Calculated properties

formula  system  functional  remark  apparent barrier (transition state vs. separated reactants) [eV]  activation energy E$_a$ referenced to the adsorbed state [eV]
a-HfO$_2$ slab with 6.7 surface OH per nm²  reaction O-[C6H15Si]* + Hf(NMe2)4 → O-Hf(NMe2)3* + [C6H15Si]NMe2 (Hf(NMe2)4 = tetrakis(dimethylamido)hafnium) at a full inhibitor layer of butyl(dimethylamino)dimethylsilane (bound by SiMe2(nBu)(NMe2) + H* → SiC6H15* + C2H7N; 2.5 per nm²), A = 1.19 nm² per cell  r2SCAN+rVV10  not checked against measurements; from a constrained structure, not a true saddle; one patch of a glass that a learned potential made  3.39  4.12